Computed values

formula & symmetry & system & method & remark & result & observed \\
\hline
hexagonal NaC$_6$ & P6$_3$/mmc & - & r²SCAN & - & heat of formation 0.0 eV atom⁻¹ & - \\
cubic EuBa$_2$AsO$_6$ & Fm$\bar{3}$m & - & r²SCAN & - & maximum local magnetic moment 5.92 Bohr magnetons; J$_s$ 0.49 T; E(lowest non-FM order) − E(FM) 7 meV per magnetic atom & - \\
orthorhombic ZnMg$_2$P$_2$ & Cmc2$_1$ & - & r²SCAN & - & theoretical minimum direct band gap 1.81 eV & - \\
orthorhombic CsSb (cesium monoantimonide) & P2$_1$2$_1$2$_1$ & - & r²SCAN+D3 & - & D$_{calc}$ 4.53 g/cm3; E$_{hull}$ (compound itself excluded from the hull) -43 meV per atom & density = 4.58 g/cm³ (X-ray) \\
monoclinic MnBa$_2$SiN$_5$ & Cc & - & r²SCAN & - & volume per atom 15 Å3/atom & - \\
orthorhombic lutetium chromite & - & - & r²SCAN with spin-orbit coupling & - & canting angle of the magnetic moments 1.74 deg; weak FM moment per magnetic site 0.084 Bohr magnetons & - \\
β-BaZn2As2 & I4/mmm & - & r²SCAN+rVV10 & - & total magnetic moment per atom 0.0 μB/atom & - \\
inverse trirutile WCr$_2$O$_6$ & P4$_2$/mnm & - & r²SCAN+U+rVV10 & - & maximum local magnetic moment 2.39 Bohr magnetons; J$_s$ 0.00 T; E(lowest non-FM order) − E(FM) -11 meV per magnetic atom & ordered moment = 2.14 μB (for Cr, 4.2 K) \\
RbMgP & P4/nmm & - & HSE06 & - & theoretical minimum direct band gap 2.35 eV; D$_{calc}$ 2.91 g/cm3; E$_{hull}$ (compound itself excluded from the hull) -103 meV per atom & - \\
orthorhombic TlLaCa & Pnma & NSP calculation & r²SCAN & - & D$_{calc}$ 6.38 g/cm3; cohesive energy per atom 3.15 eV atom⁻¹; density of states at the Fermi level 0.25 per eV per atom & - \\
LiOH & P4/nmm & - & r²SCAN & - & total magnetic moment per atom 0.0 μB/atom & - \\
tetragonal LuHf$_2$O$_8$As & I$\bar{4}$2m & - & r²SCAN & - & D$_{calc}$ 8.98 g/cm3; cohesive energy per atom 6.70 eV atom⁻¹ & - \\
BaMg2F6 & P4/mmm & - & r²SCAN & - & heat of formation -3.9 eV atom⁻¹ & - \\
tetragonal K$_2$CdN$_{12}$ & I$\bar{4}$2m & - & the Bethe-Salpeter equation (on r²SCAN's bands) & - & BSE-calculated electron–hole binding energy of the lowest-lying spin-singlet exciton 3.635 eV; energy separation from S$_1$ to the first bright excitonic state 651 meV; total oscillator strength f$_{tot}$ of the first bright exciton 0.13 per nm³; oscillator strength of the first bright exciton along its strongest polarization direction 0.2 per nm³; exciton singlet–triplet splitting 706.7 meV & - \\
rhombohedral W$_2$O$_3$ (tungsten(III) oxide) & R$\bar{3}$c & NSP calculation & GGA-PBE & - & volume per atom 11 Å3/atom & - \\
2H-AlAuO$_2$ & P6$_3$/mmc & - & r²SCAN & - & high-frequency dielectric constant ε$_∞$ (r2SCAN) 7.64 & - \\
U6Co9B4 & P6/mmm & - & r²SCAN & - & volume per atom 13 Å3/atom & - \\
tetragonal FeCoSr$_2$O$_6$ & P4/mmm & - & r²SCAN & - & heat of formation -2.1 eV atom⁻¹ & - \\
trigonal NbFe$_9$O$_{16}$ & P3m1 & - & r²SCANh & - & heat of formation -1.9 eV atom⁻¹ & - \\
LaCo2Ni3 & Cmmm & - & r²SCAN & - & heat of formation -0.1 eV atom⁻¹ & - \\
half-Heusler RuVSb & F$\bar{4}$3m & - & HSE06 & - & theoretical energy gap 1.2 eV & - \\
cubic CrMnCsF$_6$ & F$\bar{4}$3m & - & GGA-PBE & - & heat of formation -2.6 eV atom⁻¹ & - \\
orthorhombic BeNa$_2$H$_4$ & Fddd & - & GGA-PBE & - & heat of formation -0.2 eV atom⁻¹ & - \\
trigonal BiIn$_2$Au$_2$ & P$\bar{3}$m1 & NSP calculation & r²SCAN & - & heat of formation -0.2 eV atom⁻¹ & - \\
Rb2SiF6 & Fm-3m & - & r²SCAN+rVV10 & - & modulus of rigidity 10 GPa; Young's modulus E 27 GPa & - \\
Sr3RuO6 & P21/c & - & r²SCAN & the magnetic order is undecided & total magnetic moment per atom 0.2 μB/atom & - \\
monoclinic K$_2$MnF$_5$ (potassium pentafluoromanganate(III)) & C2/m & - & r²SCAN+U+rVV10 & - & D$_{calc}$ 2.69 g/cm3; E$_{hull}$ (compound itself excluded from the hull) 71 meV per atom & K2MnF5 (phase not stated): density = 2.985 g/cm³ (298 K) \\
tetragonal Hf$_2$LaRbO$_6$ & P4/mmm & - & r²SCAN+rVV10 & - & volume per atom 14 Å3/atom & - \\
KCr3O8 & C2/m & - & r²SCAN+rVV10 & - & total magnetic moment per atom 0.0 μB/atom & - \\
tetragonal AlGa$_4$Mn$_5$ & P4/mmm & - & r²SCAN & - & heat of formation -0.3 eV atom⁻¹ & - \\
tetragonal NiLaN & P4$_2$/mmc & - & GGA-PBE & - & D$_{calc}$ 7.04 g/cm3; E$_{hull}$ (compound itself excluded from the hull) 17 meV per atom; cohesive energy per atom 5.60 eV atom⁻¹; density of states at the Fermi level 0.45 per eV per atom & - \\
cubic Au$_2$KCs & Fm$\bar{3}$m & - & HSE06 & - & theoretical energy gap 0.4 eV & - \\